| compound | system | theory | remark | sum of the two in-plane components of the infrared intensity per cell [km/mol] |
|---|---|---|---|---|
| OH-terminated α-cristobalite SiO₂(101) with 4.9 single Si-OH groups per nm² | band of the bend of OH bonded to Si (the lower in wavenumber of 2 such; one mode per cell) at the reacting site after the step O-SiH3* + H2O → O-SiH2(OH)* + H2 (earlier: SiH3(NiPr2) binds at O-H and loses NiPr2 as HNiPr2), 1.6 nm² supercell | DFT-PBEsol | not checked against measurements; the product may have lower forms; rough, from few k-points | 88 |
| hydroxylated (0001) surface of α-Al₂O₃ at a bridging OH coverage of 15.3 nm⁻² | band of the bend of OH bonded to two Al (the highest in wavenumber of 3 such; 5 modes per cell) at the reacting site before the step O-H* + MoCl5 → O-MoCl4* + HCl, 1.4 nm² supercell | DFT-PBEsol | not checked against measurements; rough, from few k-points | 910 |